- CsCl-type LiHg (Pm-3m), -0.75% uniaxial strain along [110]: DFT-PBEsol calculated energy band gap 0.00 eV
- Sc5InN6 (C2/m): DFT-r2SCAN calculated energy band gap 0.90 eV
- pyrochlore Bi2Sn2O7 (Fd-3m), +2% uniaxial strain along [001], other dimensions held: DFT-PBE calculated energy band gap 2.66 eV; vs experiment: unstrained Bi2Sn2O7 (phase not stated): optical gap 2.79 eV (powder, direct-transition Tauc plot, UV-vis diffuse reflectance)
- Ge3S5Se (P3m1), on the lattice of Sn3S5Se: DFT-PBE calculated energy band gap 0.18 eV
- trigonal Al4Te2SeS (P3m1), lattice fixed to that of Ga4Te2SeS: GW (G0W0@PBE) calculated energy band gap 1.40 eV
- rhombohedral CuNbO3 (R-3c), (0001)-plane biaxial strain: +1%: DFT-PBE calculated energy band gap 0.31 eV; vs experiment: unstrained CuNbO3 (C2/m): band gap 2.0 eV (approximate value)
- tetragonal Hf3TiO8 (P-4m2): GW (G0W0@PBE) calculated energy band gap 3.91 eV
- monoclinic InAlO3 (C2/m): DFT-PBE calculated energy band gap 1.96 eV
- A-Gd2O3: DFT-r2SCAN calculated energy band gap 4.14 eV; vs experiment: Gd2O3 (Ia-3): band gap 5.3 eV (approximate)
- PdInSn2 (P-3m1): rev-vdW-DF2 calculated energy band gap 0.00 eV
- orthorhombic Ni3Ag3Al2 (Pmm2), +2% (001) biaxial strain, out-of-plane dimension fixed: DFT (LDA) calculated energy band gap 0.00 eV
- CuAu-I GaAlAs2: PBE0 calculated energy band gap 2.42 eV